Calculated properties

Q: What does r2SCAN give for Lu$_{3}$ScV$_{4}$O$_{16}$ in P$\bar{4}$m2, No. 115?
A: The magnetization M is 0.0 μ_B/atom.

Q: What does PBEsol give for CF$_{3}$/As-functionalized Ge(111) (CF$_{3}$:As = 2:1, ε = +0.5%)?
A: The energy of grafting is 0.478 eV per site.

Q: What does LDA give for RbSrPd$_{4}$ in F$\bar{4}$3m, No. 216?
A: The cell volume per atom is 19 Å^3/atom.

Q: What does r2SCAN+rVV10 give for orthorhombic cesium calcium iodide in Pnma, No. 62?
A: The formation energy from the elements is -1.8 eV atom⁻¹.

Q: What does r2SCAN give for spinel MgRh$_{2}$O$_{4}$?
A: The magnetization M is 0.0 μ_B/atom.

Task: estimate the r2SCAN result for the (1 0 $\bar{1}$) surface plane of LaIr$_{3}$B$_{2}$ in C2/m, No. 12.
Answer: surface energy 1.5 J/m2

Task: estimate the RPBE result for the (010) surface of UAl4 in Cmmm.
Answer: E$_{ad}$ of Cl using RPBE -1.63 eV, OH adsorption energy using the revised PBE functional of Hammer, Hansen and Nørskov -1.31 eV and energy of adsorption of Cl minus that of OH using the Hammer–Hansen–Nørskov revised PBE (RPBE) functional -0.32 eV

Q: What does HSE06+D3 give for Al4GeAs2I2 in C2221?
A: The cell volume per atom is 27 Å^3/atom.

Task: estimate the r2SCAN result for Ni$_{2}$RhPt$_{2}$ in P4mm, No. 99 (remark: the magnetic order is undecided).
Answer: maximum magnetic moment on an individual atom 0.98 Bohr magnetons, volume magnetization μ$_{0M}$ 0.00 T, modulus of the electron spin polarization P(E$_{F}$) 0.0 % and energy advantage of parallel spin alignment over the best alternative arrangement -4 meV per magnetic atom

Q: What does r2SCAN+rVV10, against HSE06's band edges give for S on the Cl site in Ca$_{2}$TeCl$_{2}$ in P$\bar{3}$m1, No. 164?
A: The dopant acceptor ionisation energy from the valence-band edge is 0.72 eV and the depth of the defect's deepest level from the nearer band edge is 0.72 eV.

Q: What does RPBE give for the (0 1 1) surface plane of Er$_{3}$Cu$_{4}$Sn$_{4}$ in Immm, No. 71?
A: The E$_{ad}$ of H using RPBE is 0.00 eV.

Q: What does vdW-DF-cx give for MgTi2S4 in P3m1?
A: The magnetization M is 0.0 μ_B/atom.